Computed values

CsPbCuF<sub>6</sub> [#74] by r²SCAN => net magnetization 0.00 μ_B/atom
LaZrSn [#129] by r²SCAN => net magnetization 0.12 μ_B/atom
Pu<sub>2</sub>BrCl<sub>3</sub> [#12] by r2SCAN+U => net magnetization 2.00 μ_B/atom
C<sub>8</sub>H<sub>10</sub>CuN<sub>8</sub>O<sub>6</sub> [#2] by r2SCAN+rVV10 => net magnetization 0.03 μ_B/atom
KBa2IrO4 [I4/mmm] by r²SCAN => net magnetization 0.00 μ_B/atom
C<sub>9</sub>H<sub>10</sub>CeNO<sub>12</sub> [#2] by r2SCAN+rVV10 => net magnetization 0.00 μ_B/atom
Nb<sub>2</sub>FeIn [#123] by r²SCAN => net magnetization 0.00 μ_B/atom
Sc<sub>2</sub>HfCo<sub>3</sub> [#164] by r²SCAN => net magnetization 0.22 μ_B/atom
Eu2Ni2Si [Immm] by r²SCAN => net magnetization 2.80 μ_B/atom
Mn<sub>2</sub>Rh<sub>4</sub>Ir<sub>3</sub> [#12] by r²SCAN => net magnetization 0.00 μ_B/atom
Rb<sub>2</sub>PuF<sub>6</sub> [#164] by r2SCAN+U => net magnetization 0.44 μ_B/atom
Ca<sub>2</sub>NiNbO<sub>6</sub> [#11] by r2SCAN+U => net magnetization 0.10 μ_B/atom
AlVO<sub>3</sub> [#2] by r2SCAN+U => net magnetization 0.00 μ_B/atom
PaH<sub>3</sub>F<sub>9</sub> [#9] by r2SCAN+rVV10 => net magnetization 0.08 μ_B/atom
Tl<sub>3</sub>Cr<sub>2</sub>PuTe<sub>6</sub> [#12] by r2SCAN+rVV10 => net magnetization 0.92 μ_B/atom
Ba<sub>2</sub>MgGa<sub>3</sub> [#44] by r²SCAN => net magnetization 0.01 μ_B/atom
CdPuF<sub>6</sub> [#225] by r²SCAN => net magnetization 0.00 μ_B/atom
RhPt2 [P-3m1] by r²SCAN => net magnetization 0.00 μ_B/atom
CaMn<sub>3</sub>O(PO<sub>4</sub>)<sub>3</sub> [#11] by r2SCAN+U => net magnetization 0.60 μ_B/atom
CeCdBi<sub>2</sub> [#139] by r2SCAN+rVV10 => net magnetization 0.30 μ_B/atom
Cs<sub>3</sub>AgCo<sub>2</sub>Cl<sub>8</sub> [#164] by r2SCAN+U+rVV10 => net magnetization 0.00 μ_B/atom
Sr<sub>2</sub>TiRuO<sub>6</sub> [#87] by r²SCAN => net magnetization 0.20 μ_B/atom
K<sub>3</sub>Ti<sub>2</sub>Br<sub>9</sub> [#4] by r2SCAN+U+rVV10 => net magnetization 0.00 μ_B/atom
TlAgCoCl4 [I-4] by r2SCAN+U+rVV10 => net magnetization 0.43 μ_B/atom
Cu2Mn3Cr(PO4)6 [P1] by r2SCAN+U => net magnetization 0.03 μ_B/atom
CuCdNp<sub>2</sub>O<sub>8</sub> [#65] by r²SCAN => net magnetization 0.00 μ_B/atom
RbNpCl<sub>5</sub> [#15] by r2SCAN+U => net magnetization 0.00 μ_B/atom
Cs<sub>2</sub>K(CO<sub>3</sub>)<sub>2</sub> [#12] by r²SCAN => net magnetization 0.09 μ_B/atom
Rb<sub>2</sub>AgCuF<sub>6</sub> [#225] by r²SCAN => net magnetization 0.00 μ_B/atom
C12H16N6NiO2S2 [P-1] by r2SCAN+rVV10 => net magnetization 0.05 μ_B/atom
GeWF<sub>6</sub> [#148] by r2SCAN+U => net magnetization 0.00 μ_B/atom
MoMn<sub>2</sub>SnN [#123] by r²SCAN => net magnetization 0.00 μ_B/atom